At the rev-vdW-DF2 level, the reaction TaCl5* → TaCl4* + Cl* on Al-terminated Al3Ta(110) precovered with 4.3 I per nm² (1.4 nm² cell) (remark: this method puts whole depositions too far uphill; the layer rearranges into a higher form than its reference, and a lower one may exist; an adsorbed state may be short-lived) shows a reaction energy at infinite separation of the adsorbed species of -0.11 eV.